First-principles data

KLi2Sb (R-3m) was studied in HSE06 hybrid DFT, where its theoretical minimum direct energy gap equals 1.182 eV and its hole effective mass m<sub>h</sub>* harmonically averaged over directions equals 0.322 m_e.

Within HSE06 hybrid DFT, ScGaAlN3 (I4mm) is found to have a theoretical minimum direct energy gap of 1.976 eV.